Calculated properties

According to r2SCAN meta-GGA, wurtzite AlN containing 8.33 at.% boron relative to total cations ((0001)-oriented film at +2% biaxial strain, single Al44B4N48 special quasirandom structure, monodomain) (remark: not checked against measurements) has a piezoelectric tensor element e33 of 1.82 C m⁻², a piezoelectric tensor element e31 of -0.40 C m⁻², a piezoelectric tensor element e15 of -0.04 C m⁻² and an effective thin-film piezoelectric coefficient e31,f of -0.98 C m⁻².
According to r2SCAN+rVV10, w-GaN:(Mg,O) with Mg substituting 4.17% of cations and O substituting 4.17% of anions (unstressed single-domain crystal, disorder represented by a single Ga46Mg2N46O2 quasirandom cell) (remark: not checked against measurements) has a piezoelectric tensor element e33 of 0.84 C m⁻², a piezoelectric tensor element e31 of -0.46 C m⁻², a piezoelectric tensor element e15 of -0.32 C m⁻² and an effective thin-film piezoelectric coefficient e31,f of -0.67 C m⁻².
At the DFT-LDA level, polar orthorhombic (Pca21) Hf0.5Zr0.5O2 with Ce on 12.5% of the cation sites (mechanically free, single Hf14Zr14Ce4O64 SQS, monodomain, long axis as 1, polarization as 3, sign of P taken from the fluorite reference) (remark: not checked against measurements) shows a piezoelectric tensor element e33 of -1.71 C m⁻², a piezoelectric tensor element e31 of -0.97 C m⁻², a piezoelectric tensor element e32 of -1.37 C m⁻², a piezoelectric tensor element e15 of -0.06 C m⁻² and a piezoelectric tensor element e24 of 0.75 C m⁻².
At the r2SCAN+rVV10 level, wurtzite ZnO co-doped with Na (8.33% of cation sites) and Al (8.33% of cation sites) (unstressed single-domain crystal, disorder represented by a single Zn40Na4Al4O48 quasirandom cell) (remark: not checked against measurements) shows a piezoelectric tensor element e33 of 1.33 C m⁻², a piezoelectric tensor element e31 of -0.58 C m⁻², a piezoelectric tensor element e15 of -0.49 C m⁻² and an effective thin-film piezoelectric coefficient e31,f of -1.32 C m⁻².
At the r2SCAN meta-GGA level, charge-compensated wurtzite Al0.67Sc0.33N with 2.08% of the cation sites and 2.08% of the N sites vacant (unstressed single-domain crystal, disorder represented by a single Al31Sc16N47 quasirandom cell) shows a piezoelectric tensor element e33 of 2.51 C m⁻², a piezoelectric tensor element e31 of -0.63 C m⁻², a piezoelectric tensor element e15 of -0.20 C m⁻² and an effective thin-film piezoelectric coefficient e31,f of -2.27 C m⁻².
At the DFT (PBEsol) level, Pca2₁ HfO2 (biaxially strained (-2%) (101) film, monodomain state, direction 1 the long axis and direction 3 the polar axis, with P measured from fluorite) (remark: not checked against measurements) shows a piezoelectric tensor element e33 of -1.59 C m⁻², a piezoelectric tensor element e31 of -1.42 C m⁻², a piezoelectric tensor element e32 of -1.70 C m⁻², a piezoelectric tensor element e15 of -0.22 C m⁻² and a piezoelectric tensor element e24 of 0.67 C m⁻².
According to DFT-LDA, polar o-Hf0.5Zr0.5O2 with 6.25% of the cations replaced by Al and 1.56% of the O sites left vacant as compensation (film orientation (001), biaxial strain +2%, alloy model: one Hf15Zr15Al2O63 SQS, domain state: single, tensor axes: 1 = long axis, 3 = P direction from the fluorite reference) (remark: not checked against measurements) has a piezoelectric tensor element e33 of -1.81 C m⁻², a piezoelectric tensor element e31 of -1.93 C m⁻², a piezoelectric tensor element e32 of -1.60 C m⁻², a piezoelectric tensor element e15 of -0.39 C m⁻² and a piezoelectric tensor element e24 of 0.89 C m⁻².
At the r2SCAN meta-GGA level, polar orthorhombic (Pca21) HfO2 with Ba on 3.12% of the cation sites and compensating vacancies on 1.56% of the O sites ((001) film at -3% biaxial strain, one quasi-random Hf31BaO63 cell, single domain, axis 1 the long one and 3 along the polarization as counted from fluorite) (remark: not checked against measurements; functionals disagree widely) shows a piezoelectric tensor element e33 of -0.40 C m⁻².
According to r2SCAN+rVV10, polar o-ZrO2 with 18.8% of the cations replaced by Sc and 4.69% of the O sites left vacant as compensation (mechanically free, single Zr26Sc6O61 SQS, monodomain, long axis as 1, polarization as 3, sign of P taken from the fluorite reference) (remark: not checked against measurements; a more distorted form of the stress-free polar phase is lower; functionals disagree widely) has a piezoelectric tensor element e33 of -0.27 C m⁻².
At the r2SCAN+rVV10 level, wurtzite AlN co-doped with Zn (6.25% of cation sites) and Mo (2.08% of cation sites) (unstressed single-domain crystal, disorder represented by a single Al44Zn3MoN48 quasirandom cell) (remark: not checked against measurements) shows a piezoelectric tensor element e33 of 1.55 C m⁻², a piezoelectric tensor element e31 of -0.60 C m⁻², a piezoelectric tensor element e15 of -0.30 C m⁻² and an effective thin-film piezoelectric coefficient e31,f of -1.07 C m⁻².
At the HSE06 hybrid DFT level, w-GaN:(Be,O) with Be substituting 8.33% of cations and O substituting 8.33% of anions (unstressed single-domain crystal, disorder represented by a single Ga44Be4N44O4 quasirandom cell) (remark: not checked against measurements) shows a piezoelectric tensor element e33 of 1.00 C m⁻², a piezoelectric tensor element e31 of -0.03 C m⁻², a piezoelectric tensor element e15 of -0.14 C m⁻² and an effective thin-film piezoelectric coefficient e31,f of -0.24 C m⁻².
At the DFT (PBEsol) level, wurtzite Al0.67Sc0.33N containing 16.7 at.% yttrium relative to total cations (unstressed single-domain crystal, disorder represented by a single Al24Sc16Y8N48 quasirandom cell) (remark: not checked against measurements) shows a piezoelectric tensor element e33 of 3.20 C m⁻², a piezoelectric tensor element e31 of -0.85 C m⁻², a piezoelectric tensor element e15 of -0.23 C m⁻² and an effective thin-film piezoelectric coefficient e31,f of -3.66 C m⁻².
According to DFT (PBEsol), polar o-Hf0.5Zr0.5O2 with 6.25% of the cations replaced by La and 1.56% of the O sites left vacant as compensation (film orientation (111), biaxial strain 0%, alloy model: one Hf15Zr15La2O63 SQS, domain state: single, tensor axes: 1 = long axis, 3 = P direction from the fluorite reference) (remark: not checked against measurements) has a piezoelectric tensor element e33 of -1.40 C m⁻², a piezoelectric tensor element e31 of -1.48 C m⁻², a piezoelectric tensor element e32 of -1.59 C m⁻², a piezoelectric tensor element e15 of -0.28 C m⁻² and a piezoelectric tensor element e24 of 0.67 C m⁻².
At the DFT-LDA level, wurtzite AlN with Mg on 12.5% of the cation sites and Zr on 12.5% of the cation sites, with the dopants confined to every second basal plane (stress-free, Al36Mg6Zr6N48 cell, single domain) (remark: not checked against measurements) shows a piezoelectric tensor element e33 of 1.96 C m⁻², a piezoelectric tensor element e31 of -0.67 C m⁻², a piezoelectric tensor element e15 of -0.42 C m⁻² and an effective thin-film piezoelectric coefficient e31,f of -1.55 C m⁻².
At the DFT-LDA level, polar o-Hf0.5Zr0.5O2 with 6.25% of the cations replaced by Sr and 3.12% of the O sites left vacant as compensation (film orientation (111), biaxial strain 0%, alloy model: one Hf15Zr15Sr2O62 SQS, domain state: single, tensor axes: 1 = long axis, 3 = P direction from the fluorite reference) (remark: not checked against measurements) shows a piezoelectric tensor element e33 of -1.58 C m⁻², a piezoelectric tensor element e31 of -0.80 C m⁻², a piezoelectric tensor element e32 of -1.72 C m⁻², a piezoelectric tensor element e15 of -0.14 C m⁻² and a piezoelectric tensor element e24 of 0.60 C m⁻².
According to HSE06 hybrid DFT, Pca2₁ HfO2 with 3.12% Sc on cation sites and 1.56% H on anion sites (mechanically free, single Hf31ScO63H SQS, monodomain, long axis as 1, polarization as 3, sign of P taken from the fluorite reference) (remark: not checked against measurements) has a piezoelectric tensor element e33 of -1.22 C m⁻², a piezoelectric tensor element e31 of -1.77 C m⁻², a piezoelectric tensor element e32 of -1.37 C m⁻², a piezoelectric tensor element e15 of -0.30 C m⁻² and a piezoelectric tensor element e24 of 0.50 C m⁻².
According to r2SCAN meta-GGA, polar orthorhombic (Pca21) Hf0.5Zr0.5O2 with Ce on 6.25% of the cation sites (film orientation (001), biaxial strain -3%, alloy model: one Hf15Zr15Ce2O64 SQS, domain state: single, tensor axes: 1 = long axis, 3 = P direction from the fluorite reference) (remark: not checked against measurements; functionals disagree widely) has a piezoelectric tensor element e33 of -0.43 C m⁻².
According to r2SCAN meta-GGA, the polar o-phase of Hf0.5Zr0.5O2 (space group Pca2_1) doped with W at 12.5% of cation sites and charge-balanced by vacancies on 6.25% of cation sites (mechanically free, single Zr14Hf12W4O64 SQS, monodomain, long axis as 1, polarization as 3, sign of P taken from the fluorite reference) (remark: not checked against measurements; the polar phase is strongly distorted; functionals disagree widely) has a piezoelectric tensor element e33 of -1.16 C m⁻².
According to r2SCAN+rVV10, wurtzite GaN containing 8.33 at.% scandium relative to total cations (unstressed single-domain crystal, disorder represented by a single Ga44Sc4N48 quasirandom cell) (remark: not checked against measurements) has a piezoelectric tensor element e33 of 0.99 C m⁻², a piezoelectric tensor element e31 of -0.47 C m⁻², a piezoelectric tensor element e15 of -0.30 C m⁻² and an effective thin-film piezoelectric coefficient e31,f of -0.78 C m⁻².
At the DFT (PBEsol) level, polar orthorhombic (Pca21) HfO2 with Sc on 6.25% of the cation sites, compensating vacancies on 1.56% of the O sites and uncompensated vacancies on 1.56% of the O sites (stress-free, one quasi-random Hf30Sc2O62 cell, single domain, axis 1 the long one and 3 along the polarization as counted from fluorite) (remark: not checked against measurements) shows a piezoelectric tensor element e33 of -1.29 C m⁻², a piezoelectric tensor element e31 of -1.27 C m⁻², a piezoelectric tensor element e32 of -1.25 C m⁻², a piezoelectric tensor element e15 of -0.18 C m⁻² and a piezoelectric tensor element e24 of 0.69 C m⁻².
At the DFT (PBEsol) level, wurtzite GaN co-doped with Zn (8.33% of cation sites) and Si (8.33% of cation sites) (unstressed single-domain crystal, disorder represented by a single Ga40Zn4Si4N48 quasirandom cell) (remark: not checked against measurements) shows a piezoelectric tensor element e33 of 0.71 C m⁻², a piezoelectric tensor element e31 of -0.44 C m⁻², a piezoelectric tensor element e15 of -0.28 C m⁻² and an effective thin-film piezoelectric coefficient e31,f of -0.62 C m⁻².
According to r2SCAN meta-GGA, polar orthorhombic (Pca21) ZrO2 with Ge on 6.25% of the cation sites (film orientation (111), biaxial strain -2%, alloy model: one Zr30Ge2O64 SQS, domain state: single, tensor axes: 1 = long axis, 3 = P direction from the fluorite reference) (remark: not checked against measurements) has a piezoelectric tensor element e33 of -2.70 C m⁻², a piezoelectric tensor element e31 of -1.90 C m⁻², a piezoelectric tensor element e32 of -2.96 C m⁻², a piezoelectric tensor element e15 of -0.32 C m⁻² and a piezoelectric tensor element e24 of 1.16 C m⁻².
According to DFT-LDA, wurtzite Al0.67Sc0.33N containing 8.33 at.% yttrium relative to total cations (unstressed single-domain crystal, disorder represented by a single Al28Sc16Y4N48 quasirandom cell) (remark: not checked against measurements) has a piezoelectric tensor element e33 of 2.93 C m⁻², a piezoelectric tensor element e31 of -0.81 C m⁻², a piezoelectric tensor element e15 of -0.29 C m⁻² and an effective thin-film piezoelectric coefficient e31,f of -3.14 C m⁻².
At the r2SCAN meta-GGA level, polar orthorhombic (Pca21) ZrO2 with Er on 6.25% of the cation sites and compensating vacancies on 1.56% of the O sites (stress-free, one quasi-random Zr30Er2O63 cell, single domain, axis 1 the long one and 3 along the polarization as counted from fluorite) (remark: not checked against measurements) shows a piezoelectric tensor element e33 of -1.29 C m⁻², a piezoelectric tensor element e31 of -1.50 C m⁻², a piezoelectric tensor element e32 of -1.74 C m⁻², a piezoelectric tensor element e15 of -0.22 C m⁻² and a piezoelectric tensor element e24 of 0.71 C m⁻².